Crystal, System, Theory, Remark, "Zn 1s binding energy shift without final-state effects, relative to the Zn average in the defect-free film [eV]", Initial-state ΔBE(Zn 1s) vs. the same atom without the defect [eV]
non-crystalline In-Zn oxide of metal composition In:Zn = 1:5, "Zn atom (bonded to 4 O; 3.79 Å from the defect) at an O vacancy (charge +2; the missing O was bonded to 1 In and 2 Zn; nearest metals In at 2.1 Å, Zn at 2.3 Å, Zn at 2.4 Å, Zn at 3.1 Å and Zn at 3.1 Å)", r2SCAN meta-GGA, "not checked against measurements; a learned potential made the glass; without the cell's charged background, about 0.2 eV higher per unit of positive charge; with the core hole its sign may differ", 0.26, 0.07
amorphous oxide with a metal composition of In:Ga:Zn = 2:1:3, "Zn atom (bonded to 4 O; 3.45 Å from the defect) at an O vacancy holding two H (charge +2; as one H on metal and a hydroxyl; the missing O was bonded to 1 Ga and 3 Zn; nearest metals Zn at 1.9 Å, Zn at 2.0 Å, Zn at 2.3 Å, Ga at 3.1 Å and Zn at 3.4 Å)", r2SCAN meta-GGA, "not checked against measurements; a learned potential made the glass; without the cell's charged background, about 0.2 eV higher per unit of positive charge; with the core hole its sign may differ", 0.15, -0.10
non-crystalline Ga-Zn oxide of metal composition Ga:Zn = 1:5, "Zn atom (with a share of the trapped electrons; neighbours O at 1.97, 1.98 and 2.16 Å; nearest metal Zn at 2.48 Å; 1.66 Å from the defect) at an O vacancy holding one H (charge -1; as H on metal; the missing O was bonded to 4 Zn; nearest metals Zn at 1.6 Å, Zn at 1.7 Å, Zn at 1.7 Å, Zn at 2.2 Å and Zn at 3.5 Å)", r2SCAN meta-GGA, "not checked against measurements; a learned potential made the glass; metals trap two of the electrons, and in HSE06 such forms are almost never as stable as charge +1; without the cell's charged background, about 0.2 eV higher per unit of positive charge; with the core hole its sign may differ", 0.77, 0.95
amorphous oxide with a metal composition of In:Ga:Zn = 5:1:6, "Zn atom (bonded to 4 O; 3.66 Å from the defect) at interstitial H (charge -1; as a hydroxyl; nearest metals Zn at 2.5 Å, Zn at 2.6 Å, Ga at 2.6 Å, Zn at 2.7 Å and Zn at 3.0 Å)", r2SCAN meta-GGA, "not checked against measurements; a learned potential made the glass; it may ionize in a larger cell; metals trap two of the electrons, and in HSE06 such forms are almost never as stable as charge +1; includes a lasting rearrangement of the glass; without the cell's charged background, about 0.2 eV higher per unit of positive charge; with the core hole its sign may differ", 0.25, 0.11